Crystal	Space group	Case	Theory	Remark	Result
near-interface O vacancy in HfO2/GaAs(110)	-	0.8 Å into the amorphous HfO2 from interface 1, the upper (110) face of GaAs against HfO2, at a site bonded to 1 Ga + 2 Hf	HSE06	one site in one model; this method missed its lab check	one third of the trace of the 69Ga hyperfine tensor A, atom with the most spin, charge state -1 -253.3 MHz
In-Zn-O in the amorphous phase (In:Zn at. ratio 2:1)	-	O atom (bonded to 4 In; to 3 In without the defect; 2.52 Å from the defect) at an O vacancy holding two H (charge 0; as two H on metals; the missing O was bonded to 3 In and 1 Zn; nearest metals In at 2.0 Å, In at 2.1 Å, In at 2.4 Å, Zn at 2.7 Å and In at 3.3 Å)	r2SCAN	such values missed their lab check; a learned potential made the glass	¹⁷O quadrupolar coupling constant C_Q 2.68 MHz; EFG tensor asymmetry 0.82
bromellite (beryllium oxide)	-	point defect As_i, charge state +3, free-carrier scattering neglected, directionally averaged	HSE06 (partly with r²SCAN force constants) + T-matrix and Boltzmann transport	the same calculation in r2SCAN missed its lab check on dopants that give free carriers; the defect's scattering is probably a little low	concentration of defects at which the phonon thermal conductivity at 300 K falls by 10% 2.5e+18 cm⁻³; concentration of defects at which the phonon thermal conductivity at 300 K falls by 50% 2.7e+19 cm⁻³
boundary diffusion of C along the Σ5 (001) TGB in face-centered cubic Ir	-	-	r2SCAN	this method missed its lab check	ΔE_sub of C relative to the most stable C state there 0.56 eV; E(C_i) − E(most stable C state there) 0.00 eV
ZrO2:Ba (Pca2₁, 6.25% cation-site substitution, 3.12% of O sites vacant for charge balance)	-	biaxially strained (0%) (001) film, single Zr30Ba2O62 SQS, coherent polarization reversal, O-crossing path through Pbcm (cation planes traversed)	HSE06 on r²SCAN+rVV10 geometries	-	calculated energy band gap (at the transition state) 4.89 eV
tetragonal strontium titanate	I4/mcm, No. 140	point defect Ru_Ti, charge +2, spin 1, about C1 symmetry, nucleus: O with 1 Ru at 1.87 Å, 1 Ti at 2.12 Å and 3 Sr at 2.71 to 2.81 Å, 1.87 Å from the atom with the most spin	r²SCAN on HSE06 geometries	some of the distortion may be the host's own; in a test radical the isotropic part was over 25% off the all-electron value	¹⁷O isotropic hyperfine coupling constant -5.22 MHz; uniaxial hyperfine constant b of the oxygen-17 nucleus (A∥ = a + 2b) -9.22 MHz
alpha-quartz silica	-	point defect Tc_Si, charge +1, spin 1, about C2 symmetry, nucleus: Si with 4 O at 1.59 to 1.66 Å, 3.23 Å from the atom with the most spin, mean of 2 alike	DD-PBE0 on HSE06 geometries	the isotropic part lacks core polarization	Si-29 contact hyperfine constant -5.10 MHz; ²⁹Si anisotropic hyperfine parameter b (with A∥ = a + 2b) -0.94 MHz
clean monoclinic HfO2(-111) surface	-	recoil ejection of O from the surface, kick 50° from the outward normal at a random open azimuth to the outermost O, which has 2 O-Hf bonds to the surface, 1.31 nm² cell at 0 K, single trajectory after a 16.11 eV recoil	r²SCAN molecular dynamics	-	net upward shift of the oxygen atom 5.99 fs into the trajectory 0.51 Å; net upward shift of the oxygen atom 13.85 fs into the trajectory 1.04 Å; net upward shift of the oxygen atom 22.92 fs into the trajectory 1.54 Å; net upward shift of the oxygen atom 33.45 fs into the trajectory 2.04 Å; net upward shift of the oxygen atom 45.4 fs into the trajectory 2.53 Å; net upward shift of the oxygen atom 59.94 fs into the trajectory 3.03 Å
gas-phase protolysis Nb(N(CH3)2)5 + H2O2 → Nb(N(CH3)2)4(OOH) + HN(CH3)2	-	-	r²SCAN-D4//ωB97X-D3(BJ)	the same calculation in ωB97M-V missed its lab check on activation energies; part of the path wasn't followed, so the barrier may be higher	activation enthalpy at 298 K relative to the separated reactants on the singlet surface -44.5 kJ mol⁻¹
hydroxylated α-Al2O3(0001), with 15.3 bridging OH per nm²	-	reaction O-H* + SiI4 → O-SiI3* + HI (first ligand exchange), simulation box cross-sectional area: 1.37 nm2	rev-vdW-DF2//r²SCAN+rVV10	not checked against measurements	reactant adsorption energy (negative if bound) -0.60 eV; energy of the separated products relative to the separated reactants -0.33 eV; reaction energy at the best site found, after byproduct desorption and relative to the separated reactants -0.60 eV; net energy change for adsorption plus surface reaction, starting from separated reactants and excluding product desorption -0.76 eV; energy cost of releasing the product molecule from the surface into the gas phase 0.43 eV
In-Ga-O in the amorphous phase (In:Ga at. ratio 1:2)	-	O atom (bonded to 1 In and 2 Ga; 2.69 Å from the defect) at an O vacancy holding one H (charge +1; as H on metal; the missing O was bonded to 3 Ga; nearest metals Ga at 1.9 Å, Ga at 1.9 Å, Ga at 2.6 Å, In at 3.2 Å and Ga at 3.3 Å)	r2SCAN	not checked against measurements; a learned potential made the glass; without the cell's charged background, about 0.2 eV higher per unit of positive charge; with the core hole its sign may differ	initial-state contribution to the O 1s binding energy shift from the average over O atoms in the defect-free film 0.11 eV; defect-induced initial-state shift in the O 1s binding energy of the same atom -0.09 eV
GaAl3P4	P-43m, No. 215	point defect Cu_Ga, alloy with an ordered atomic arrangement	r2SCAN	-	nearest-neighbour Cu–P distance, charge state +1 2.32 Å; off-center displacement of Cu (charge state +1) 0.00 Å; nearest-neighbour Cu–P distance, charge state 0 2.29 Å; off-center displacement of Cu (charge state 0) 0.08 Å; nearest-neighbour Cu–P distance, charge state -1 2.31 Å; off-center displacement of Cu (charge state -1) 0.01 Å
gas-phase adduct of RhCl3 with Cl2 preceding oxidative addition to form RhCl5	-	total electron spin 0	ωB97X-D3(BJ)	a ground state's spin is unsure	S − S(separated reactants) at 298 K and 1 bar -129.7 J/(mol K)
silicon carbide	F-43m, No. 216	substitutional B on the Si site at the C core of the Lomer edge dislocation, Burgers vector 1/2⟨110⟩, line along ⟨110⟩, glide plane (001), core structure: 5/7 ring, one defect per 12.3 Å of line	HSE06 on r²SCAN geometries	not checked against measurements; the crystal between the cell's cores is strongly sheared	ground-state charge of the core-segregated defect with EF at the middle of the band gap 0.00 e; most stable charge state in the bulk with the Fermi level at mid-gap -1 e; (+1/0) transition level above the bulk valence band maximum for the defect at the dislocation core 0.91 eV; (0/-1) transition level above the bulk valence band maximum for the defect at the dislocation core 1.19 eV; (0/-1) transition level above the bulk valence band maximum for the defect in bulk material 0.39 eV
a free-standing (001) film of 10 cation layers cut from rutile (P42/mnm) GeO2	-	2×2 cell, with 8 H2O taken up on each face per 78 Å² cell	one-shot HSE06 on r²SCAN+rVV10 orbitals and geometries	not checked against measurements; sensitive to the arrangement of H	ΔIP vs. bare film (bulk VBM reference, mean of both surfaces) -0.84 eV
Si-terminated C49-TiSi2(021) surface with one Si atom 0.3 Å below it replaced by Ta	-	a < c < b setting	rev-vdW-DF2	the real surface would probably be partly covered by its own adatoms	z(Ta) − z(top atoms of clean surface) -0.17 Å; Ta displacement from the ideal lattice site 0.48 Å; minimum Ta–Si interatomic distance 2.67 Å; minimum Ta–Ti interatomic distance 2.67 Å; net Bader charge of Ta 0.34 e; maximum host-atom displacement Δr_max 0.31 Å
gaseous Nb(NtBu)Br	-	name: bromo(tert-butylimido)niobium	binary-encounter-Bethe (BEB) theory on G0W0 levels//ωB97X-D3(BJ)	not checked against measurements	⟨σ_ion v⟩ for Maxwellian electrons at kT_e = 2 eV 1.4e-15 m³/s; ⟨σ_ion v⟩ for Maxwellian electrons at kT_e = 3 eV 8.5e-15 m³/s; ⟨σ_ion v⟩ for Maxwellian electrons at kT_e = 5 eV 4.5e-14 m³/s; ⟨σ_ion v⟩ for Maxwellian electrons at kT_e = 10 eV 2e-13 m³/s
reaction of Mo(CH3O)2F4 with CH3OH to form Mo(CH3O)3F3 and HF in the gas phase	-	-	ωB97X-V	-	new Mo–O bond length in the first product 1.82 Å; Mo–O Mayer bond order in the first product (new bond) 1.08; Hirshfeld partial charge on the Mo atom of the first product 1.02 e
InAl7N8	Cm	B on N's site, an ordered alloy, on the 2a site with 4 Al neighbours at a mean 1.94 Å	r2SCAN	-	nearest-neighbour B–N distance, charge state +6 1.46 Å; off-center displacement of B (charge state +6) 2.28 Å
silicon	-	N_i-Sn_Si pair, net magnetization 1 μB (q = 0), 0 μB (q = -1), metastable geometry for q = 0	r²SCAN + one-dimensional multiphonon theory with HSE06 coupling	such values missed their lab check badly, and real capture can be far faster	electron-capture cross section of the 0 charge state at 300 K, direct multiphonon process 3.1e-15 cm²
CO-precovered Ru(0001) (7.9 CO per nm²) with adsorbed RuCl4	-	slab area 1.02 × 10⁻¹⁴ cm² per cell	optB88-vdW//rev-vdW-DF2	the same calculation in rev-vdW-DF2 missed its lab check on clean surfaces; it may split as it lands	ΔΔE_ads vs. clean surface (positive = weaker binding) 2.19 eV
RhSi	Pnma	Zn on Si's site	optB86b-vdW on r²SCAN geometries	not checked against measurements	Zn impurity formation energy, referenced to bulk Zn and bulk Si 1.37 eV
aqueous cleavage of the Si-Si bond of SiH-Si at a corner of a ten-atom cage cut from silicon and capped with H, as on a (111) face (a cluster model of silicon) by HF with H3O⁺	-	3 additional explicit water molecules, 1 M preassociated etchant, direct pathway without adduct formation	LC-ωPBE-D3(BJ)/SMD//B3LYP-D4	this method missed its lab check	G(reactant complex) − G(separated reactants) at 25 °C 28.9 kJ mol⁻¹; G(TS) − G(separated reactants) at 25 °C for forming Si-F, breaking Si-Si and transferring 3 H 173.0 kJ mol⁻¹; free energy of the product complex with respect to the isolated reactants at 25 °C -13.5 kJ mol⁻¹
gas-phase protolysis Ir(acac)(CO)2 + CH3CH(CH3)OH → Ir(CH3CH(CH3)O)(CO)2 + Hacac	-	Hacac: acetylacetone (enol), acac: acetylacetonate	r²SCAN-D4//ωB97X-D3(BJ)	the same calculation in ωB97M-V missed its lab check on transition metals' reaction enthalpies	ΔrH(298 K) 126.2 kJ mol⁻¹